Computed values

According to DD-PBE0 on HSE06 geometries, Ge on Si's site next to interstitial Cu in diamond cubic Si (Fd-3m) (charge 0, spin 1/2, about C2v symmetry, nucleus: Cu with 9 Si at 2.42 to 2.76 Å and 1 Ge at 2.79 Å, part of the defect and with the most spin) (remark: transition-metal guests' couplings missed their lab check; probably depends on the cell's size) has an A<sub>iso</sub>(⁶³Cu) of 1418 MHz and an anisotropic part (A∥ − A<sub>iso</sub>)/2 of the ⁶³Cu hyperfine interaction of -0.25 MHz.

At the rev-vdW-DF2 level, one hafnium atom incorporated substitutionally on the tantalum sublattice 3.7 Å beneath the epsilon-TaN(10-11) surface terminated by nitrogen (remark: this method missed its lab check on pure metals) shows a Hf_Ta defect formation energy with chemical potentials from solid Hf and solid Ta of -1.25 eV.

At the PBEsol on r2SCAN+rVV10 geometries level, a substrate-free film of 6 cation layers cut parallel to (10-10) from a wurtzite-type ZnO crystal (P63mc) (2×1 in-plane supercell, bare slab, 2 N replacing O plus 1 O vacancy in a 34 Å² cell, dopants one cation layer below the surface) (remark: the same calculation in r2SCAN+rVV10 missed its lab check; unsure, as the film's gap is nearly or fully closed in r2SCAN+rVV10 with the dopants in the middle) shows a segregation energy relative to the middle of the film (negative if favorable) of -0.217 eV per N.

At the RPBE//rev-vdW-DF2 level, the reaction NiCp(NO)(g) + Al(CH3)3(g) → NiAl(s) + CpH(g) + CO(g) + 1/2 N2(g) + 2 CH4(g) (remark: this method missed its lab check, putting depositions too far uphill) shows an electronic energy of reaction of -2.95 eV, a ΔG at 200 °C with each gas at 1 bar of -4.39 eV, a ΔG at 300 °C with each gas at 1 bar of -4.67 eV and a ΔG at 400 °C with each gas at 1 bar of -4.94 eV.